SrAu2AgZn2 [P-3m1, no. 164]; optB88-vdW; formation energy per atom -0.47 eV per atom
altaite (lead(II) telluride), substitutional Rh impurity at the Pb site (Rh_{Pb}), 1 in 16; DFT (r2SCAN); net spin magnetic moment per cell 1 μ_B; maximum atom-resolved spin moment 0.550 μ_B
copper niobate [P-1, no. 2]; DFT-PBEsol (remark: not the ground state); G_Hill 50.08 GPa; Young's modulus (Voigt–Reuss–Hill average) 129.7 GPa; maximum atom-resolved spin moment 0.606 μ_B; VRH Poisson's ratio 0.295; longitudinal sound velocity vl (polycrystalline) 5.782 km s⁻¹; aggregate shear-wave velocity VS 3.116 km s⁻¹
titanium orthosilicate [F-43m, no. 216], neutral Li in an interstitial position (Li_{i}), 24-atom cell; DFT-PBEsol; net spin magnetic moment per cell 1 μ_B; maximum atom-resolved spin moment 0.176 μ_B
caesium borohydride (110) [F-43m, no. 216], 12.8 Å film; DFT (LDA); theoretical direct band gap 5.007 eV
Ta4NiPt [I422, no. 97]; DFT (r2SCAN); D_calc 16.36 g/cm³; average distance from each atom to its closest neighbor 2.622 Å; average distance d_avg from Ni to the 10 nearest atoms 2.649 Å; average distance d_avg from Pt to the 10 nearest atoms 2.649 Å
Rh2O3(II)-type aluminum oxide, substitutional vanadium impurity at the Al site, 12.5% V; TASK; net spin magnetic moment per cell 1.997 μ_B; maximum atom-resolved spin moment 1.959 μ_B
ordered Cd0.75Hg0.25S0.75Se0.25 (010) [Cm, no. 8], 10.4 Å film; hybrid DFT (HSE06); theoretical direct band gap 2.206 eV